Calculated properties

compound & symmetry & functional & volume per atom [A^3/atom] \\
\hline
In6AlAs6Bi & R3m, #160 & DFT (r2SCAN) & 29.0 \\